Crystal & Space group & Case & Functional & Remark & Electron band mass [m0] \\
\hline
tetragonal FrLiPo & P4/nmm, #129 & - & r2SCAN & - & 0.17 \\
orthorhombic In$_{5}$GaAl$_{2}$As$_{8}$ & Amm2, #38 & - & r2SCAN & - & 0.05 \\
rhombohedral magnesium hafnate & R-3, #148 & - & SCAN & - & 2.11 \\
monoclinic Ba$_{2}$SrIn$_{2}$P$_{4}$ & C2/m, #12 & - & r2SCAN & - & 0.32 \\
triclinic Rb$_{2}$Hg$_{3}$Sn$_{2}$S$_{8}$ & P-1, #2 & - & optB88-vdW & - & 0.28 \\
ordered Rb$_{0.5}$K$_{1.5}$TeBr$_{4}$I$_{2}$ & Pm & - & r2SCAN & - & 0.58 \\
tetragonal LiAgHgBr$_{4}$ & I-4, #82 & - & r2SCAN & - & 0.36 \\
CsNaCdO2 & C2/c & - & r2SCAN & - & 0.34 \\
tetragonal Sr$_{2}$ZnO$_{2}$I$_{2}$ & I4/mmm, #139 & free-standing 2D crystal, 1 layer & EV93 & - & 0.42 \\
α-manganous sulfate & - & - & PBEsol & - & 1.71 \\
monoclinic ordered WSe$_{1.75}$S$_{0.25}$ & Cm, #8 & - & rev-vdW-DF2 & doubtful & 0.48 \\
cubic Zr$_{4}$Au$_{4}$AlGa$_{3}$ & P-43m, #215 & - & r2SCAN & - & 0.44 \\